Simulation summary

amorphous InGaZnO₄ (a-InGaZnO₄), O atom (bonded to 2 In and 2 Zn; 2.67 Å from the defect) at interstitial H (charge +1; as a hydroxyl; nearest metals Ga at 2.4 Å, Zn at 2.5 Å, Zn at 2.7 Å, Zn at 2.8 Å and Ga at 3.0 Å) by DFT-r2SCAN (remark: not checked against measurements; a learned potential made the glass; without the cell's charged background, about 0.2 eV higher per unit of positive charge; with the core hole its sign may differ) → initial-state O 1s core-level binding energy shift relative to the O average in the defect-free film -0.13 eV, O 1s BE shift (initial state only, same atom, defective minus pristine) 0.11 eV
AlMe2Cl adsorbed on bare β-Ga2O3(010), molecularly adsorbed at 0.73 per nm² by RPA+rSE@PBEsol//r²SCAN+rVV10 (remark: not checked against measurements; counts from the monomer, though the vapour can be largely dimers; the surface is metastable, as it has a lower form; at best metastable, as a reacted form is lower in r2SCAN+rVV10) → electronic adsorption energy ΔE_ads, exothermic negative -2.90 eV